Formula, Space group, Functional, Volume [Å³/atom]
YPdAu4, "R3m, No. 160", SevenNet-0 (machine-learned potential), 19.6
LiTiZr2O6, "I4/m, No. 87", DFT-PBEsol, 9.9